We ran r2SCAN meta-GGA on the N-H pair (N_i–H_i) in 2H-AlN (charge 0, atom: N with 4 Al at 1.84 to 1.89 Å, 2.5 Å from the defect) and found that its ground-state Bader charge of N is -2.37 e and its shift in the QTAIM atomic charge of N from its value in the defect-free crystal is 0.03 e. We ran ωB97M-V/SMD//B3LYP-D4 on the aqueous oxidation of the Si-H bond of Si(NH2)3-H (a cluster model of hydrogen-rich nitride or polysilazane) by H2O2 (3 further explicit waters, etchant at 1 mol/L, multistep oxidation) (remark: this method missed its lab check; the vibrations don't confirm a saddle) and found that its electronic energy change from the separated reactants to the first transition state (forming the Si-O bond) is 3.9 kJ mol⁻¹.